When Ti2VRu intermetallic (No. 123) is calculated with DFT (r2SCAN), the mean Bader effective charge QB of Ti is 1.15 e, the mean Bader effective charge QB of V is -0.16 e and the mean Bader effective charge QB of Ru is -2.14 e. We ran r²SCAN+rVV10 on lanthanum gallium telluride (La3GaTe6) (No. 36) and found that its mean Bader effective charge QB of La is 1.73 e, its mean Bader effective charge QB of Ga is 0.72 e and its mean Bader effective charge QB of Te is -0.99 e. We ran DFT (r2SCAN) on CrNi5Pt2 intermetallic (No. 55) and found that its mean Bader effective charge QB of Cr is 1.01 e, its mean Bader effective charge QB of Ni is 0.13 e and its mean Bader effective charge QB of Pt is -0.84 e. We ran DFT (r2SCAN) on In5S5Br (No. 31) and found that its mean Bader effective charge QB of In is 1.11 e, its mean Bader effective charge QB of S is -0.98 e and its mean Bader effective charge QB of Br is -0.65 e. When barium thorium sulfide (BaThS3) (No. 62) is calculated with r²SCAN+rVV10, the mean Bader effective charge QB of Ba is 1.48 e, the mean Bader effective charge QB of Th is 2.37 e and the mean Bader effective charge QB of S is -1.28 e. When Ba2PtIn7 intermetallic (No. 115) is calculated with DFT (r2SCAN), the mean Bader effective charge QB of Ba is 1.27 e, the mean Bader effective charge QB of Pt is -1.20 e and the mean Bader effective charge QB of In is -0.19 e. We ran DFT (r2SCAN) on K5Tl(CO3)Se3 (No. 2) and found that its mean Bader effective charge QB of K is 0.83 e, its mean Bader effective charge QB of Tl is 0.66 e, its mean Bader effective charge QB of C is 2.30 e, its mean Bader effective charge QB of O is -1.35 e and its mean Bader effective charge QB of Se is -1.02 e. We ran DFT (r2SCAN) on cobalt gallium boride (Co6GaB2) (No. 71) and found that its mean Bader effective charge QB of Co is 0.09 e, its mean Bader effective charge QB of Ga is 0.29 e and its mean Bader effective charge QB of B is -0.41 e. When lanthanum gadolinium oxide (La13Gd3O24) (No. 5) is calculated with DFT (r2SCAN), the mean Bader effective charge QB of La is 2.10 e, the mean Bader effective charge QB of Gd is 2.12 e and the mean Bader effective charge QB of O is -1.40 e. We ran DFT (r2SCAN) on LaMg12 intermetallic (No. 139) and found that its mean Bader effective charge QB of La is 1.12 e and its mean Bader effective charge QB of Mg is 0.57 e. When magnesium copper nitride (Mg2CuN) (No. 63) is calculated with DFT (r2SCAN), the mean Bader effective charge QB of Mg is 1.65 e, the mean Bader effective charge QB of Cu is -0.88 e and the mean Bader effective charge QB of N is -2.42 e. When Sc5CuAl4 intermetallic (No. 123) is calculated with DFT (r2SCAN), the mean Bader effective charge QB of Sc is 1.32 e, the mean Bader effective charge QB of Cu is -1.43 e and the mean Bader effective charge QB of Al is -1.29 e.